Calculated properties

compound	case	method	remark	result
Mg occupying a single Si vacancy 3.5 Å below the δ-Ni2Si(100) surface with Ni termination	lattice parameters b < a < c	rev-vdW-DF2	-	z(Mg) − z(top atoms of clean surface) -3.63 angstrom; off-site displacement of Mg 0.11 angstrom; Mg–Ni NN distance 2.41 angstrom; atoms-in-molecules (AIM) charge of magnesium 1.49 e; maximum atomic displacement d_max in the host 0.24 angstrom
Si-terminated C54-TiSi2(111) surface with one Si atom at 0.6 Å depth replaced by Mg	lattice parameters a < b < c, Mg moves off the lattice site on relaxation	rev-vdW-DF2	the clean surface is partly reconstructed	z(Mg) − z(top atoms of clean surface) 0.21 angstrom; off-site displacement of Mg 0.84 angstrom; Mg–Si NN distance 2.63 angstrom; Mg–Ti NN distance 2.74 angstrom; atoms-in-molecules (AIM) charge of magnesium 1.08 e; maximum atomic displacement d_max in the host 0.28 angstrom
single Mg-for-Ir substitution 2.3 Å under the mixed Al–Ir termination of IrAl(110)	-	rev-vdW-DF2	-	z(Mg) − z(top atoms of clean surface) -2.05 angstrom; off-site displacement of Mg 0.29 angstrom; Mg–Al NN distance 2.70 angstrom; Mg–Ir NN distance 2.75 angstrom; atoms-in-molecules (AIM) charge of magnesium 1.51 e; maximum atomic displacement d_max in the host 0.29 angstrom
single magnesium atom substituted into the tungsten lattice 1.5 Å beneath the (100) face	-	rev-vdW-DF2	-	z(Mg) − z(top atoms of clean surface) -1.18 angstrom; off-site displacement of Mg 0.30 angstrom; Mg–W NN distance 2.94 angstrom; atoms-in-molecules (AIM) charge of magnesium 1.45 e; maximum atomic displacement d_max in the host 0.68 angstrom
single Mg-for-Al substitution 4.1 Å under the mixed Al–Co termination of CoAl(110)	-	rev-vdW-DF2	-	z(Mg) − z(top atoms of clean surface) -4.11 angstrom; off-site displacement of Mg 0.01 angstrom; Mg–Co NN distance 2.50 angstrom; Mg–Al NN distance 2.83 angstrom; atoms-in-molecules (AIM) charge of magnesium 1.49 e; maximum atomic displacement d_max in the host 0.08 angstrom
single Mg-for-Si substitution 2.5 Å under the mixed Ni–Si termination of NiSi(111)	lattice parameters b < a < c	rev-vdW-DF2	-	z(Mg) − z(top atoms of clean surface) -2.26 angstrom; off-site displacement of Mg 0.26 angstrom; Mg–Ni NN distance 2.42 angstrom; Mg–Si NN distance 2.75 angstrom; atoms-in-molecules (AIM) charge of magnesium 1.49 e; maximum atomic displacement d_max in the host 0.43 angstrom
Mg substituting for one Si atom at a depth of 6.1 Å in Si-terminated CoSi2(111)	-	rev-vdW-DF2	-	z(Mg) − z(top atoms of clean surface) -6.06 angstrom; off-site displacement of Mg 0.03 angstrom; Mg–Co NN distance 2.42 angstrom; Mg–Si NN distance 2.71 angstrom; atoms-in-molecules (AIM) charge of magnesium 1.48 e; maximum atomic displacement d_max in the host 0.16 angstrom
single magnesium atom substituted into the ruthenium lattice 4.2 Å beneath the (0001) face	-	rev-vdW-DF2	-	z(Mg) − z(top atoms of clean surface) -4.20 angstrom; off-site displacement of Mg 0.01 angstrom; Mg–Ru NN distance 2.70 angstrom; atoms-in-molecules (AIM) charge of magnesium 1.50 e; maximum atomic displacement d_max in the host 0.07 angstrom
MnP-type RhSi(011) slab in which one Rh atom 3.3 Å below the Si-terminated surface is replaced by Mg	lattice parameters b < a < c	rev-vdW-DF2	-	z(Mg) − z(top atoms of clean surface) -3.11 angstrom; off-site displacement of Mg 0.24 angstrom; Mg–Si NN distance 2.56 angstrom; Mg–Rh NN distance 2.72 angstrom; atoms-in-molecules (AIM) charge of magnesium 1.52 e; maximum atomic displacement d_max in the host 0.28 angstrom
single Mg-for-Si substitution in the terminating Si plane of IrSi(011)	lattice parameters b < a < c	rev-vdW-DF2	-	z(Mg) − z(top atoms of clean surface) 0.49 angstrom; off-site displacement of Mg 0.51 angstrom; Mg–Ir NN distance 2.66 angstrom; Mg–Si NN distance 2.78 angstrom; atoms-in-molecules (AIM) charge of magnesium 1.40 e; maximum atomic displacement d_max in the host 0.25 angstrom
single magnesium atom substituted into the iridium lattice 2.2 Å beneath the (111) face	-	rev-vdW-DF2	-	z(Mg) − z(top atoms of clean surface) -2.17 angstrom; off-site displacement of Mg 0.01 angstrom; Mg–Ir NN distance 2.69 angstrom; atoms-in-molecules (AIM) charge of magnesium 1.55 e; maximum atomic displacement d_max in the host 0.04 angstrom
(110) face of rhodium with one magnesium atom incorporated substitutionally in its first atomic layer	-	rev-vdW-DF2	-	z(Mg) − z(top atoms of clean surface) 0.30 angstrom; off-site displacement of Mg 0.30 angstrom; Mg–Rh NN distance 2.75 angstrom; atoms-in-molecules (AIM) charge of magnesium 1.40 e; maximum atomic displacement d_max in the host 0.04 angstrom
Mg_Nb defect 0.7 Å beneath the Si-terminated (10-12) surface of NbSi2	-	rev-vdW-DF2	-	z(Mg) − z(top atoms of clean surface) -0.23 angstrom; off-site displacement of Mg 0.57 angstrom; Mg–Si NN distance 2.73 angstrom; Mg–Nb NN distance 3.18 angstrom; atoms-in-molecules (AIM) charge of magnesium 1.41 e; maximum atomic displacement d_max in the host 0.89 angstrom
Mg in place of one Pd atom 4.5 Å below the Pd(111) surface	-	rev-vdW-DF2	-	z(Mg) − z(top atoms of clean surface) -4.50 angstrom; off-site displacement of Mg 0.01 angstrom; Mg–Pd NN distance 2.75 angstrom; atoms-in-molecules (AIM) charge of magnesium 1.54 e; maximum atomic displacement d_max in the host 0.03 angstrom
(100) face of copper with one magnesium atom incorporated substitutionally in its first atomic layer	-	rev-vdW-DF2	-	z(Mg) − z(top atoms of clean surface) 0.43 angstrom; off-site displacement of Mg 0.43 angstrom; Mg–Cu NN distance 2.64 angstrom; atoms-in-molecules (AIM) charge of magnesium 1.34 e; maximum atomic displacement d_max in the host 0.06 angstrom
one Mg atom filling a single Mo vacancy 1.1 Å beneath the Si-terminated (112) facet of tetragonal-phase MoSi2	Mg shifts off the site during geometry optimization	rev-vdW-DF2	-	z(Mg) − z(top atoms of clean surface) -0.14 angstrom; off-site displacement of Mg 1.07 angstrom; Mg–Si NN distance 2.65 angstrom; atoms-in-molecules (AIM) charge of magnesium 1.48 e; maximum atomic displacement d_max in the host 0.96 angstrom
substitutional Mg at a top-layer Al site of the Al-terminated θ-CuAl2(001) surface	-	rev-vdW-DF2	run without spin, though it may be magnetic	z(Mg) − z(top atoms of clean surface) 0.40 angstrom; off-site displacement of Mg 0.43 angstrom; Mg–Cu NN distance 2.65 angstrom; Mg–Al NN distance 2.80 angstrom; atoms-in-molecules (AIM) charge of magnesium 1.27 e; maximum atomic displacement d_max in the host 0.10 angstrom